Ti_2 on Si(111):CH3, one CH3 per outermost Si atom, best structure from the search, no reaction with the substrate by HSE06+D3(BJ)//r2SCAN+rVV10 (remark: the same calculation in r2SCAN+rVV10 missed its lab check; may include a change of the surface itself; an atom lies within the surface; rests on an intact structure that is metastable against reacting with the surface; the flat form isn't level) => cohesive energy per atom of the adsorbed cluster, including its bonding to the surface, vs. free atoms (positive = bound) 1.57 eV
4-atom Pt cluster on single-layer hexagonal BN, best structure from the search, no reaction with the substrate by GGA-PBEsol (remark: the same calculation in r2SCAN+rVV10 missed its lab check; a much lower form may have been missed; the program warned about an electronic state) => cohesive energy per atom of the adsorbed cluster, including its bonding to the surface, vs. free atoms (positive = bound) 3.79 eV
Sn_4 cluster on monolayer WSe2, best structure from the search, no reaction with the substrate by GGA-PBEsol (remark: the same calculation in r2SCAN+rVV10 missed its lab check; the program warned about an electronic state; the flat form isn't level) => cohesive energy per atom of the adsorbed cluster, including its bonding to the surface, vs. free atoms (positive = bound) 2.64 eV
3-atom Sn cluster on the Ru(0001) surface, best structure from the search, no reaction with the substrate by GGA-PBEsol (remark: the same calculation in r2SCAN+rVV10 missed its lab check; the program warned about an electronic state) => cohesive energy per atom of the adsorbed cluster, including its bonding to the surface, vs. free atoms (positive = bound) 4.95 eV
Nb_3 cluster on monolayer MoS2, best structure from the search, no reaction with the substrate by rev-vdW-DF2 (remark: the same calculation in r2SCAN+rVV10 missed its lab check; rests on an intact structure that is metastable against reacting with the surface; the program warned about an electronic state) => cohesive energy per atom of the adsorbed cluster, including its bonding to the surface, vs. free atoms (positive = bound) 4.74 eV
a 2-atom Mo cluster on hydroxylated α-Al2O3(0001), with 15.3 bridging OH per nm², lowest form found, unreacted with the surface by HSE06+D3(BJ)//r2SCAN+rVV10 (remark: the same calculation in r2SCAN+rVV10 missed its lab check) => cohesive energy per atom of the adsorbed cluster, including its bonding to the surface, vs. free atoms (positive = bound) 2.00 eV
Al_2 on clean β-Si3N4(0001), best structure from the search, no reaction with the substrate by HSE06+D3(BJ)//r2SCAN+rVV10 (remark: the same calculation in r2SCAN+rVV10 missed its lab check; the surface is metastable, as it has a lower form) => cohesive energy per atom of the adsorbed cluster, including its bonding to the surface, vs. free atoms (positive = bound) 4.43 eV
ZrN(100)-supported Pt_2 cluster (bare support), best structure from the search, no reaction with the substrate by GGA-PBEsol (remark: the same calculation in r2SCAN+rVV10 missed its lab check; the program warned about an electronic state) => cohesive energy per atom of the adsorbed cluster, including its bonding to the surface, vs. free atoms (positive = bound) 5.35 eV
a 6-atom Ru cluster on α-cristobalite SiO2(101) with 4.9 NH2 per nm², lowest form found, unreacted with the surface by HSE06+D3(BJ)//r2SCAN+rVV10 (remark: the same calculation in r2SCAN+rVV10 missed its lab check; may include a change of the surface itself; the surface is metastable, as it has a lower form) => cohesive energy per atom of the adsorbed cluster, including its bonding to the surface, vs. free atoms (positive = bound) 3.07 eV, dissociation energy into adsorbed 4-atom and 2-atom clusters 3.52 eV
a 3-atom Ni cluster on bare MgO(100), lowest form found, unreacted with the surface by rev-vdW-DF2 (remark: the same calculation in r2SCAN+rVV10 missed its lab check; the program warned about an electronic state) => cohesive energy per atom of the adsorbed cluster, including its bonding to the surface, vs. free atoms (positive = bound) 2.74 eV
InP(110)-supported Ni_3 cluster (bare support), energetically lowest form found, including reactive binding to the surface by rev-vdW-DF2 (remark: the same calculation in r2SCAN+rVV10 missed its lab check; an atom lies within the surface; it reacts with the surface, and a lower structure may well be missing; the program warned about an electronic state) => cohesive energy per atom of the adsorbed cluster, including its bonding to the surface, vs. free atoms (positive = bound) 4.56 eV
Ni_6 cluster on the clean m-HfO2(-111) surface, best structure from the search, no reaction with the substrate by rev-vdW-DF2 (remark: the same calculation in r2SCAN+rVV10 missed its lab check; the program warned about an electronic state) => cohesive energy per atom of the adsorbed cluster, including its bonding to the surface, vs. free atoms (positive = bound) 3.46 eV